ordered Mg0.5Zn0.5O (P-4m2) by PBE+D3 → ZnO–MgO mixing energy (F-43m endmembers as reference) -10.96 meV per atom